DFT results

[r2SCAN meta-GGA] Cd2Be2S3Se (R3m): lattice parameter a = 3.819 Å, unit-cell parameter c = 38.70 Å, calculated density = 4.260 g/cm^3, mean nearest-neighbor separation = 2.287 Å, shortest Se nearest-neighbour distance = 2.210 Å, maximum first-shell bond length around selenium = 2.319 Å
[r2SCAN meta-GGA] Zr2TaNbGe2 (Immm): lattice parameter a = 3.842 Å, b-axis lattice constant = 3.895 Å, unit-cell parameter c = 14.93 Å, calculated density = 8.940 g/cm^3, mean nearest-neighbor separation = 2.774 Å, shortest Nb nearest-neighbour distance = 2.736 Å
[r2SCAN meta-GGA] BaSrSTe (R3m): lattice parameter a = 4.621 Å, unit-cell parameter c = 22.86 Å, calculated density = 4.532 g/cm^3, mean nearest-neighbor separation = 3.203 Å
[r2SCAN meta-GGA] Sc3Pd2Ni (P4/mmm): lattice parameter a = 3.221 Å, unit-cell parameter c = 9.893 Å, calculated density = 6.574 g/cm^3, mean nearest-neighbor separation = 2.791 Å, shortest Sc nearest-neighbour distance = 2.749 Å, maximum first-shell bond length around scandium = 3.407 Å
[r2SCAN meta-GGA] Sr6ZrO8 (Fm-3m): lattice parameter a = 10.14 Å, calculated density = 4.738 g/cm^3, mean nearest-neighbor separation = 2.352 Å
[HSE06 hybrid DFT] Cd3ZnS3Te (Pm), -0.5% biaxial strain in the (010) plane: lattice parameter a = 6.811 Å, b-axis lattice constant = 4.244 Å, unit-cell parameter c = 7.233 Å, calculated density = 4.976 g/cm^3, mean nearest-neighbor separation = 2.483 Å, shortest S nearest-neighbour distance = 2.333 Å
[r2SCAN meta-GGA] Al2MoNi (Cmmm): lattice parameter a = 3.918 Å, b-axis lattice constant = 3.915 Å, unit-cell parameter c = 6.993 Å, calculated density = 6.458 g/cm^3, mean nearest-neighbor separation = 2.540 Å, average bond length from Al to its 14 closest atoms = 2.788 Å
[HSE06 hybrid DFT] Cu2Ga2Se3S (C2), at 4 GPa: lattice parameter a = 12.06 Å, b-axis lattice constant = 5.493 Å, unit-cell parameter c = 5.467 Å, calculated density = 5.492 g/cm^3, mean nearest-neighbor separation = 2.313 Å, shortest S nearest-neighbour distance = 2.259 Å